Within r2SCAN, one impact of a neutral 50 eV Ar atom on hydroxylated monoclinic HfO2(001), with 7.6 bridging OH per nm², after adding 7.6 HF per nm² (incident along the normal, aimed at a point 0.1 Å from the highest Hf atom, on a line that passes 0.70 Å from F at the top and 1.99 Å from H at the top, slab at 0 K) (remark: not checked against measurements; a longer run might end differently; an atom too slow to escape was removed all the same; one trajectory, not a mean) is found to have a lasting energy change (of the relaxed slab and whatever left it, at rest, over the untouched slab and the free projectile) of 4.63 eV. Within ωB97X-D3(BJ), the gas-phase protolysis SiHCl2I + HI → SiCl2I2 + H2 is found to have a reaction entropy at 298 K and 1 bar of -35.3 J/(mol K) and a zero-point contribution to the reaction enthalpy of -7.9 kJ/mol. Within HSE06, the Pt–Sn complex (Pt_Si–Sn_Si) in c-Si (minimum-energy configuration at every charge state) (remark: the spin is unsure) is found to have a transition level above the valence band top at a hydrostatic volume change of -1.5% (0/-1) of 1.010 eV, a transition level above the valence band top at a hydrostatic volume change of +1.5% (0/-1) of 0.997 eV, a transition level above the valence band top at +2% biaxial strain in the (001) plane in the most favourable orientation (0/-1) of 0.799 eV, a transition level above the valence band top at -1% strain under uniaxial stress along [110] in the most favourable orientation (0/-1) of 0.927 eV and a transition level above the valence band top at +1% strain under uniaxial stress along [110] in the most favourable orientation (0/-1) of 0.993 eV. NiAl in Pm-3m (in uniaxial strain normal to (110), lateral lattice held) was studied in r2SCAN (remark: past the first instability in r2SCAN), where its volume change (at 12% tensile strain) equals 12.0 %, its volume change (at 15% tensile strain) equals 15.0 %, its volume change (at 18% tensile strain) equals 18.0 %, its volume change (at 21% tensile strain) equals 21.0 %, its volume change (at 24% tensile strain) equals 24.0 % and its volume change (at 27% tensile strain) equals 27.0 %. a 4-layer stack of WS2 in AbA CaC AcA CaC stacking (sites lettered from the bottom, anions in capitals) was studied in rev-vdW-DF2 (remark: not checked against measurements; this method probably binds layers somewhat too strongly), where its interlayer binding energy (per interface) equals 22.72 meV/Å². F_O in low-density a-InGaZnO4 (5.53 g/cm³) (O site coordinated by one Zn (1.82 Å), one Ga (1.90 Å) and two In (2.21, 2.49 Å) in the pristine host, Fermi level at CBM, relative to ½F2 and ½O2) was studied in r2SCAN (remark: a learned potential made the glass; not checked against measurements; one site in one model), where its formation energy (charge +1) equals -0.28 eV. Within DLPNO-CCSD(T)/CBS//B3LYP-D4 plus ωB97M-V/SMD solvation, the aqueous SiF3-NHBH2 + HF reaction (Si–N cleavage, SiBN cluster model) (microsolvated by 3 extra waters, 1 mol/L etchant, associative route) (remark: this method missed its lab check; the change with temperature is unreliable; ωB97M-V's Si-N barriers are far below those from measured etch rates) is found to have a log10 of the Eyring rate per bond in s⁻¹ (80 °C, 1 mol/L of etchant) of 4.2. Within r2SCAN ΔSCF on r2SCAN+rVV10 geometries, a C atom (in C6H14N; bonded to H, N and 2 C; one of 2 alike) of the adsorbed product of the step SiH3(NiPr2) → SiH3* + NiPr2* on clean rutile-TiO2(110) slab (coverage = 0.87/nm2) (remark: its lab check passed, but had no case like this; the product may have lower forms) is found to have a core-level C 1s binding energy (from the vacuum level of the adsorbate-free surface, calibrated to one measured line) of 291.21 eV. Within r2SCAN on HSE06 geometries, Si-site Hg (Hg_Si) in beta-Si3N4 (charge +1, spin 3/2, about C1 symmetry, nucleus: Hg with 4 N at 2.04 to 2.15 Å, part of the defect, 2.13 Å from the atom with the most spin) (remark: the ground state is unsure; the isotropic part lacks core polarization) is found to have an isotropic ¹⁹⁹Hg hyperfine coupling a of -401 MHz and an axial ¹⁹⁹Hg hyperfine coupling b (A∥ = a + 2b) of 15.7 MHz. Within rev-vdW-DF2, the band of the C-H stretch of CH bonded to two C and W (the 2nd highest in wavenumber of 3 such; one mode per cell) at the reacting site after the step aniline → NHPh* + H* (aniline dissociates at a bond to H) on bare W(110) (1.1 nm² cell) (remark: not checked against measurements; the product may have lower forms) is found to have an infrared intensity (per cell, field normal to the surface) of 1.2 km/mol. H loss from C2H5* to give C2H4* and H* on the Si-terminated (210) facet of HfSi (axis convention b < c < a) was studied in optB88-vdW//rev-vdW-DF2 (remark: the same calculation in rev-vdW-DF2 missed its lab check), where its activation barrier from the adsorbed reactant equals 0.44 eV. Within PBE0-D3(BJ) on r2SCAN+rVV10 geometries, the reaction B-N + HCl → B-Cl + H-N of one molecule with one B-N bond in sp²-bonded a-BN (attack on B bonded to 3 N, cleaving one typical 1.44 Å bond to N that links 3 B, at 110° and 119° to that bond) (remark: not checked against measurements; the glass is a bond-switching model) is found to have an energy of the molecule beside the bond before it reacts (relative to the free gas and the empty glass) of 0.26 eV. Vacancy-assisted Ta migration in Mo3Si in No. 223 (on the Mo sublattice, in a pair with one Mo vacancy) was studied in r2SCAN, where its Bader charge of Ta (in the lowest state) equals 0.97 e, its magnetic moment of Ta (in the lowest state) equals 0 μB, its relaxation volume (in the lowest state) equals -3.9 Å³, its shortest Ta-Mo distance (in the lowest state) equals 2.59 Å and its shortest Ta-Si distance (in the lowest state) equals 2.66 Å. The reaction Br* + H* → HBr(g) (recombinative desorption) at two neighbouring rebonded atoms at a step's foot (Si-Br and Ge-H) on stepped Si(001)-(2×1) with rebonded SB steps, H-terminated except at the reaction site (cell cross-section 4.73 nm² parallel to the surface) was studied in RPBE//r2SCAN+rVV10 (remark: not checked against measurements), where its reaction energy (to the separated products) equals 2.44 eV. An Al atom (bonded to 3 C, and to O of the surface) of intact adsorbed AlEt3 on dried a-SiO2 slab with a free OH coverage of 1.4 nm⁻² and strained Si exposed at the surface (coverage = 0.69/nm2) was studied in r2SCAN on r2SCAN+rVV10 geometries (remark: one small patch, and a learned potential made the glass; the surface is metastable, as it has a lower form; at best metastable, as a reacted form is lower), where its Bader charge of Al (ground state) equals 2.29 e, its Bader charge of Al (with the core hole, counting its charge) equals 2.33 e and its adsorbate's gain of Bader electrons with the core hole (which overstates the charge transfer) equals 0.11. A surface Cu atom (bonded to H and 9 Cu, and to Si of the adsorbate; level with the adsorbate-free surface's top heavy atom; one of 2 alike) beside intact adsorbed SiH3(NMe2) on adsorbate-free Cu(111) (coverage = 1.14/nm2) was studied in r2SCAN+rVV10, where its bond length Cu-H equals 1.63 Å, its shortest bond length Cu-Cu equals 2.50 Å, its longest bond length Cu-Cu equals 2.62 Å and its bond length Cu-Si (to the adsorbate) equals 2.32 Å. Within harmonic transition-state theory on RPBE//rev-vdW-DF2, the reaction H2* → 2 H* on Ru(10-15) precovered with 14.8 H per nm² (1.35 nm² cell) (remark: the layer has a lower arrangement that the search missed) is found to have a log10 of the reaction probability per collision from the gas (300 °C, if the layer doesn't block it) of -1.8. MgZnO2 (Pmc2₁) with 3.12% Si on the Zn site, 6.6×10²⁰ Si atoms/cm³ (atomically ordered alloy, neutral dopants on a regular lattice, r2SCAN cell of the dopant-free crystal, SOC off) was studied in TASK on r2SCAN geometries (remark: the same calculation in HSE06 missed its lab check), where its optical effective mass along a (undoped host with as many electrons in rigid bands) equals 0.502 m_e, its optical effective mass along b (undoped host with as many electrons in rigid bands) equals 0.531 m_e and its optical effective mass along c (undoped host with as many electrons in rigid bands) equals 0.513 m_e. Within r2SCAN with a full core hole, an O atom (neighbours In at 2.10 Å (which has 5 O), In at 2.12 Å (6 O), In at 2.16 Å (6 O), In at 2.24 Å (6 O)) in non-crystalline In–Ga–Zn oxide with [In]:[Ga]:[Zn] = 4:1:1 (non-defective cell, melt-quench realization 2, spectrum broadened by 1 eV, photon energies calibrated using the experimental ZnO peak) (remark: such values missed their lab check; a learned potential made the glass) is found to have an onset of the O K-edge absorption (where the cross-section reaches 0.25 Mb) of 531.73 eV, a centroid of the O K-edge absorption (over 528 to 548 eV) of 538.51 eV, a peak energy of the O K-edge absorption (1st of 4 peaks) of 533.2 eV, a peak energy of the O K-edge absorption (2nd of 4 peaks) of 536.7 eV, a peak energy of the O K-edge absorption (3rd of 4 peaks) of 539.1 eV and a peak energy of the O K-edge absorption (4th of 4 peaks) of 546.7 eV. Na on Mg's site next to a vacancy of Mg in MgO in Fm-3m (charge -1, spin 1, about C2v symmetry, nucleus: Na with 6 O at 2.21 to 2.25 Å, part of the defect, 2.25 Å from the atom with the most spin) was studied in r2SCAN on HSE06 geometries, where its quadrupole coupling eQVzz/h of ²³Na equals -1.59 MHz and its net spin on the atom (in its Voronoi cell) equals -0.003 electrons. Within r2SCAN with semicore states, an O atom (bonded to 3 In at 2.04 to 2.21 Å) in amorphous In-Ga-O with In:Ga = 3:1 (non-defective cell, melt-quench realization 8) (remark: such values missed their lab check; a learned potential made the glass) is found to have a quadrupole coupling C_Q of ¹⁷O of 5.14 MHz. Within RPBE on rescaled r2SCAN geometries, an unsupported 1.32-nm-thick nanosheet with (110) faces, made of Al3Os2 in No. 139 (6-atomic-layer-thick film) is found to have a density of states at the Fermi level of 0.707 states/(eV atom). the reaction Mo((CH3)3CN)2(N(CH3)2)2* → Mo((CH3)3CN)2(N(CH3)2)* + N(CH3)2* on Mo(110) precovered with 24.0 B per nm² (1.75 nm² of surface per periodic cell) was studied in harmonic transition-state theory on rev-vdW-DF2 (remark: this method missed its lab check on clean surfaces' barriers; the search may have missed a lower arrangement of the layer; may be too fast, as any rise to the separated fragments isn't counted), where its log10 of the forward rate constant in s⁻¹ (200 °C) equals 10.0, its log10 of the forward rate constant in s⁻¹ (300 °C) equals 10.6 and its log10 of the forward rate constant in s⁻¹ (400 °C) equals 11.0. Within r2SCAN ΔSCF, the C–Ti complex (C_O–Ti_Zr) in monoclinic ZrO2 (charge +2, on the O site with 3 Zr at 2.05 to 2.16 Å, atom: Ti with 6 O at 1.95 to 2.34 Å and 1 C at 1.98 Å, part of the defect) (remark: such values missed their lab check, which had only other elements) is found to have a core-level Ti 2p binding-energy shift (relative to Ti on Zr's site at charge 0) of -1.12 eV, an initial-state part of the Ti 2p shift (relative to Ti on Zr's site at charge 0) of -1.17 eV and a final-state (screening) part of the Ti 2p shift (relative to Ti on Zr's site at charge 0) of 0.05 eV. Within r2SCAN, interstitial S in RhAl in Pm-3m (most stable site, S next to 2 Al and 4 Rh) is found to have a shortest S-Al distance of 2.09 Å, a shortest S-Rh distance of 2.18 Å and a distance of S from the nearest ideal Al site of 1.57 Å. The reaction PH2C(CH3)3(g) → PHC(CH3)3* + H* (dissociative adsorption; PHC(CH3)3 goes to the Al atom and H to the Sb atom) at two bonded surface atoms (bare Al and bare Sb) on clean AlSb(110) (1.61 nm² cell) was studied in HSE06-D3(BJ)//r2SCAN+rVV10 (remark: r2SCAN+rVV10 missed its lab check on barriers), where its activation barrier (from the adsorbed state) equals 1.63 eV, its transition-state energy (relative to the separated reactants) equals 0.02 eV and its reverse barrier equals 0.64 eV. One HF molecule in non-crystalline As2Se3 (most stable site in a single supercell, center 2.72 Å from the nearest unperturbed host atom, shortest guest–host distance d(H–Se) = 2.17 Å) was studied in rev-vdW-DF2 on r2SCAN+rVV10 geometries (remark: not checked against measurements; a learned potential made the glass), where its solution energy (from the free gas, negative if bound) equals -0.45 eV. Within LAK on r2SCAN geometries, an In atom (bonded to 5 O; 3.65 Å from the defect) at an O vacancy with one H 3.2 Å away (charge -1; as H on metal; the missing O was bonded to 1 In, 1 Ga and 2 Zn; the metals nearest to the vacant site are Ga at 1.5 Å, In at 1.9 Å, Zn at 2.2 Å, In at 3.0 Å and In at 3.6 Å) in amorphous In-Ga-Zn oxide (In:Ga:Zn = 2:1:2) (remark: such values missed their lab check, which had only other elements; a learned potential made the glass; metals trap two of the electrons, and in HSE06 such forms are almost never as stable as charge +1) is found to have a quadrupole coupling C_Q of ¹¹⁵In of 254 MHz. The etch step SF4(g) → F (on 2 Sr) + F (on 3 Sr and 1 Ti) + SF2 (on 2 O and 2 Sr), with the surface's Ti-O, Sr-O and Sr-O parted (SF4 breaking its S-F bond) on bare tetragonal SrTiO3(001), SrO-ended (1.21 nm² cell) was studied in ωB97M-V//r2SCAN+rVV10 (remark: not checked against measurements; the path starts from an adduct; the saddle covers only a later part of the step; the saddle covers only part of the step), where its reverse barrier equals 2.11 eV. polar orthorhombic (Pca21) ZrO2 with Tm on 6.25% of the cation sites and compensating vacancies on 1.56% of the O sites (stress-free, one quasi-random Zr30Tm2O63 cell, lowest unconstrained path found for polarization reversal in 32 formula units) was studied in r2SCAN+rVV10 (remark: 4f levels left out), where its volume per cation site (at the transition state) equals 34.15 Å³ and its calculated band gap (at the transition state) equals 4.18 eV. a Ge dangling bond (backed by two Ge and one Si) near the interface of SiO2 on relaxed Si0.25Ge0.75(001) (0.5 Å into the Si0.25Ge0.75 from interface 2, total charge 0, reaction: Ge• + H2O → Ge-OH + H) was studied in RPBE (remark: one path at one site in one model; the released atom ends up bonded, not free; an end point may not be fully relaxed; more than one step, with one saddle converged; the path dips below its end; not checked against measurements), where its reverse barrier equals 0.27 eV. Within HSE06 ΔSCF on r2SCAN geometries, a Ga atom (with a share of the trapped electrons; neighbours O at 1.87, 1.94 and 1.95 Å; nearest metal Zn at 2.33 Å; 5.92 Å from the defect) at interstitial H (charge -1; as a hydroxyl; nearest metals Zn at 2.3 Å, Ga at 2.4 Å, Zn at 2.9 Å, Ga at 2.9 Å and Ga at 3.1 Å) in amorphous Ga-Zn-O with Ga:Zn = 2:1 (remark: not checked against measurements; a learned potential made the glass; metals trap two of the electrons; includes a lasting rearrangement of the glass; without the cell's charged background, about 0.2 eV higher per unit of positive charge) is found to have a core-level Ga 2p binding-energy shift (relative to its element's mean in the defect-free film) of -1.06 eV.